Computed values

Q: What does PBEsol on HSE06 geometries give for interstitial H in diamond cubic Si in Fd-3m (charge 0, spin 1/2, about D3d symmetry, nucleus: Si with 4 Si at 2.36 Å, 6.68 Å from the atom with the most spin, mean of 6 alike) (remark: this charge is never the stable one; probably depends on the cell's size; rough, as it's sensitive to the k-mesh; the isotropic part lacks core polarization)?
A: The isotropic HFCC of ²⁹Si is -9.29 MHz and the silicon-29 dipolar hyperfine coupling constant (A∥ − A_iso)/2 is -0.02 MHz.